crystal & space group & system & method & remark & electron effective mass m* [mₑ] \\
\hline
C$_{20}$H$_{16}$Br$_{2}$ & P$\bar{1}$ & biaxial ε$_{∥}$ = +0.75%, (001) plane & r²SCAN+rVV10 & doubtful & 1.58 \\
Ga$_{2}$Al$_{4}$As$_{5}$P & P3m1 & - & r2SCAN meta-GGA & - & 0.13 \\
lithium gold selenide (LiAuSe) & Cmcm & - & DFT-LDA & doubtful: it relaxed to a cell whose proportions differ from the given one's by over 8% & 0.32 \\
magnesium beryllium cadmium telluride (MgBeCd$_{2}$Te$_{4}$) & P3m1 & - & DFT (PBEsol) & - & 0.12 \\
CBr$_{2}$Se$_{4}$ & Pna2$_{1}$ & ε_[010] = +1.5%, uniaxial & r²SCAN+D3(BJ) & doubtful: it relaxed to a cell whose proportions differ from the given one's by over 8% & 0.53 \\
zinc nitride (ZnN$_{6}$) & C2 & - & r2SCAN meta-GGA & doubtful & 1.38 \\
Ga$_{4}$AlAsP$_{4}$ & Imm2 & - & HLE16 & - & 0.16 \\
chalcopyrite AgAlSe$_{2}$ & - & - & MN15-L & - & 0.18 \\